Computed values

## ReRh2Pt2 (space group C2/m, #12)
r2SCAN results
bulk modulus: 306 GPa

## YTe2 (space group Immm)
r2SCAN+rVV10 results
density: 6.27 g/cm³
energy above competing phases: 21 meV/atom
cohesive energy: 4.51 eV/atom
states at Fermi level: 0.31 per eV per atom